First-principles data

Q: What does TM give for trigonal barium platinum bismuth oxide (BaPtBiO6) [P312] (remark: doubtful: the average over energy may be far from the value at the Fermi level itself, and can even change the other way)?
A: The density of states within about 0.4 eV of the Fermi energy is 0.623 states/eV per atom.

Task: estimate the r²SCAN+D3(BJ) result for trigonal Pt5Se6Te4 [P-3m1] (uniaxial [1-100] strain of +1.5%, laterally clamped).
Answer: density of states within about 0.4 eV of the Fermi energy 0.338 states/eV per atom, strain energy 2.683 meV/atom and σ (uniaxial, tension positive) 2.546 GPa

Task: estimate the r²SCAN-L result for monoclinic Si5Se6 [C2/m].
Answer: density of states within about 0.4 eV of the Fermi energy 0.347 states/eV per atom

Task: estimate the r2SCAN result for PbNb6S16 [Amm2] (at 1 GPa).
Answer: density of states within about 0.4 eV of the Fermi energy 0.286 states/eV per atom

Q: What does HSE06 give for CaFeIrGe2 [C2]?
A: The density of states within about 0.4 eV of the Fermi energy is 0.258 states/eV per atom, the spin polarisation near the Fermi level is 11.43 % and the largest on-site spin moment is 3.131 Bohr magnetons.

Q: What does mBEEF give for hexagonal Ta2IrAl3 intermetallic [P6_3/mmc]?
A: The density of states within about 0.4 eV of the Fermi energy is 0.483 states/eV per atom.

Q: What does HSE06 give for cubic molybdenum nickel gallium sulfide (Mo4NiGaS8) [F-43m]?
A: The density of states within about 0.4 eV of the Fermi energy is 0.403 states/eV per atom.

Task: estimate the MS-B86bl result for HfTi2PdNi3P4 [Pm] (on the lattice of HfTi2PdNi3As4).
Answer: density of states within about 0.4 eV of the Fermi energy 0.391 states/eV per atom

Task: estimate the BEEF-vdW result for Ge2AsP [Amm2].
Answer: density of states within about 0.4 eV of the Fermi energy 0.238 states/eV per atom

Q: What does r²SCAN+rVV10 give for tetragonal MnAu intermetallic [P4/mmm] (in the unit cell of MnPd)?
A: The density of states within about 0.4 eV of the Fermi energy is 0.470 states/eV per atom, the largest on-site spin moment is 4.076 Bohr magnetons and the orbital magnetic moment of the most magnetic element is -0.002 Bohr magnetons.
When unstrained MnAu (phase not stated) is measured, the ordered moment is 4.6 μB (for Mn, neutron diffraction).

Q: What does PBEsol give for tetragonal DyCuPb intermetallic [P4_2/mmc]?
A: The density of states within about 0.4 eV of the Fermi energy is 2.086 states/eV per atom, the spin polarisation near the Fermi level is -69.35 %, the largest on-site spin moment is 4.653 Bohr magnetons and the ΔE relative to the F-43m configuration is 305.2 meV/atom.

Q: What does r²SCAN+rVV10 give for trigonal ZrSn3S7Te [P3m1] (-1.6% [1-100] uniaxial strain)?
A: The density of states within about 0.4 eV of the Fermi energy is 0.164 states/eV per atom, the strain energy is 2.125 meV/atom and the σ (uniaxial, tension positive) is -1.665 GPa.